Simulation summary

Zr4Co7Ge6 [Im-3m] (+3.6% biaxial strain in the (111) plane) was studied in DFT-PBE, where its density of electronic states g(E) within roughly 0.4 eV on either side of the Fermi level equals 0.615 states/eV per atom, its strain energy equals 37.44 meV atom⁻¹ and its mean in-plane stress σ∥ (positive = tensile) equals 10.66 GPa. TiSiC2 [P3m1] was studied in PET-MAD-S 1.6 (machine-learned potential), where its average volume per atom equals 11.7 Å³/atom. zinc indium telluride [I-4] (-1% biaxial strain in the (001) plane) was studied in DFT (LDA), where its average volume per atom equals 31.4 Å³/atom. Sc2Ge2Te5 [P-3m1] was studied in rev-vdW-DF2, where its harmonic mean of the directional hole effective masses equals 0.707 m₀.